Q: What does r²SCAN give for MgCoIr in Imma?
A: The mean Bader effective charge Q_B of Mg is 1.63 e, the mean Bader effective charge Q_B of Co is -0.08 e and the mean Bader effective charge Q_B of Ir is -1.55 e.

Task: estimate the r²SCAN result for Sc₂Pd₂In in Immm, #71.
Answer: mean Bader effective charge Q_B of Sc 1.57 e, mean Bader effective charge Q_B of Pd -1.40 e and mean Bader effective charge Q_B of In -0.33 e